| formula | space group | system | method | remark | result | expt. |
|---|---|---|---|---|---|---|
| VWO₄ | #65 | - | MACE-MPA-0 (machine-learned potential) | doubtful: it relaxed to a cell whose proportions differ from the given one's by over 8% | mean atomic volume 11.5 A^3/atom | - |
| TiNbMoSi6 | P2 | +1.5% biaxial strain in the (001) plane | r²SCAN | - | electronic DOS in a window of about ±0.2 eV centered on the Fermi energy 0.303 states/eV per atom; elastic strain energy 8.549 meV/atom; mean in-plane normal stress in the tension-positive convention 6.561 GPa | - |
| SnIn₃Cu₂Au₂ | #25 | - | PW91 | doubtful: it includes the strain energy of another functional's geometry | ΔHf -0.09 eV per atom | - |
| SiO₂ | #46 | -3.6% isotropic strain within the (001) plane | non-SCC DFTB (tight binding) | - | elastic strain energy 17.09 meV/atom; mean in-plane normal stress in the tension-positive convention -4.526 GPa | - |
| dolomite CaMgC2O6 | R-3 | -3.6% biaxial strain in the (0001) plane | r2SCAN+rVV10 | - | elastic strain energy 20.37 meV/atom; mean in-plane normal stress in the tension-positive convention -8.595 GPa | - |
| ThSi₂ | #139 | - | GGA-PBEsol | - | ⟨vF⟩ 5.774 10⁵ m/s; total-energy difference E − E_I41/amd 309.6 meV/atom | - |
| Sc2AgAl | F-43m | - | GGA-PBE | - | lowest ω_opt(Γ) (< 0 if imaginary) 114.0 1/cm | - |
| FeNaO₂ | #12 | - | PBEsol+U | - | maximum atom-resolved spin moment 4.133 μB | FeNaO2 (β, Pna21): ordered moment = 4.2 μB (for Fe, 290 K) |
| ordered In₀.₂Ga₀.₄Al₀.₄N | #160 | uniaxial strain ∥ [11̄00]: -1.5% | MACE-MPA-0+D3(BJ) (machine-learned potential) | - | elastic strain energy 1.930 meV/atom; uniaxial stress (tension positive) -3.431 GPa | - |
| SnGe4SeTe4 | Cm | -3% biaxial strain in the (100) plane | HSE | - | calculated min. direct gap 0.799 eV | - |
| Cu | - | - | SevenNet-l3i5 (machine-learned potential) | - | bulk modulus B 155 GPa | bulk modulus = 138 GPa (fcc) |
| Ga₂AlIn₃P₆ | #157 | -1% isotropic strain within the (0001) plane | GGA-PBEsol | doubtful | low-frequency dielectric constant 12.5 | - |
| ZrHf₂Se₃Te₃ | #156 | +1% (0001) biaxial strain, out-of-plane dimension fixed | PBE+D3(BJ) | - | calculated Eg 0.00 eV | - |
| ordered Ga₀.₅In₀.₂₅Al₀.₂₅P | #156 | ordered P3m1 structure with 20% unlike-atom pairs | PBE+D4 | doubtful: it includes the strain energy of another functional's geometry | E − E(P3m1 order, 40% unlike pairs) -2.718 meV/atom | - |
| SnTiRu | #194 | - | RPBE | - | electronic DOS in a window of about ±0.2 eV centered on the Fermi energy 0.679 states/eV per atom | - |
| Ru₂Si | #189 | under an applied pressure of 5 GPa | LDA | - | electronic DOS in a window of about ±0.2 eV centered on the Fermi energy 0.727 states/eV per atom | - |
| MoTaSTe₃ | #156 | uniaxial strain ∥ [11̄00]: -3.6% | rev-vdW-DF2 | - | electronic DOS in a window of about ±0.2 eV centered on the Fermi energy 0.607 states/eV per atom; elastic strain energy 12.43 meV/atom; uniaxial stress (tension positive) -4.481 GPa | - |
| HgGeSb₂ | #160 | - | r2SCAN+SOC | - | calculated Eg 0.00 eV | - |
| SrSnN2 | P4/nmm | on the lattice of SrTiN2 | MACE-MPA-0 (machine-learned potential) | - | elastic constant C11 179.8 GPa; elastic constant C12 237.3 GPa; elastic constant C13 122.9 GPa; elastic constant C33 314.1 GPa; elastic constant C44 41.79 GPa | - |
| wurtzite GaAs | P63mc | +2.4% uniaxial strain along [0001] | GFN1-xTB (tight binding) | - | elastic strain energy 4.473 meV/atom; uniaxial stress (tension positive) 2.434 GPa | - |
| MnBeSbCl | #8 | - | rev-vdW-DF2 | - | ΔHf -0.17 eV per atom | - |
| YScGaN3 | P3m1 | on the lattice of YScInN3 | GW (G0W0 from PBE) | - | calculated min. direct gap 2.615 eV | - |
| YScTe2 | R-3m | - | GGA-PBEsol | - | electronic DOS in a window of about ±0.2 eV centered on the Fermi energy 0.663 states/eV per atom; ⟨vF⟩ 5.502 10⁵ m/s | - |
| ordered Mg₀.₅Zn₀.₅Se₀.₅Te₀.₅ | #25 | - | GGA-PBEsol | - | lattice parameter along the a axis 4.208 Å; lattice constant b 4.279 Å; unit-cell edge length c 6.041 Å; D_calc 4.522 g/cm³; ⟨dNN⟩ 2.545 Å | - |
| PbSnTe2 | P4/mmm | - | GGA-PBEsol | - | lowest ω_opt(Γ) (< 0 if imaginary) 19.34 1/cm | - |
| ordered In₀.₇₅Ga₀.₂₅Se | #6 | - | PBE+D3(BJ) | - | mean atomic volume 28.0 A^3/atom | - |
| Ca₂Sb₂Te₅ | #164 | - | PBE+D3(BJ) | - | ΔHf -0.78 eV per atom | - |
| Cu₂Ni₃Co₂ | #8 | uniaxial strain ∥ [001]: -0.8% | GGA-PBEsol | - | longest Cu bond length in the first coordination shell 2.537 Å; ⟨ε⊥⟩ 0.292 % | - |
| Ni4Cu5Sn3 | P3m1 | - | r²SCAN | doubtful: it includes the strain energy of another functional's geometry | ΔHf -0.05 eV per atom | - |
| NbP | #225 | - | GGA-PBE | - | mean atomic volume 16.3 A^3/atom | - |
| FeMnY₂O₆ | #187 | - | r²SCAN | not the ground state | magnetic moment 0.89 Bohr magnetons per atom | - |
| TiSrO₃ | #99 | - | GGA-PBE | - | D_calc 4.946 g/cm³; ⟨dNN⟩ 2.077 Å; lattice parameter along the a axis 3.932 Å; unit-cell edge length c 3.983 Å; ⟨d⟩ from the Sr site to its 8 NNs 2.751 Å | TiSrO3 (cubic, Pm-3m): density = 5.116 g/cm³ (single crystal, 293 K) |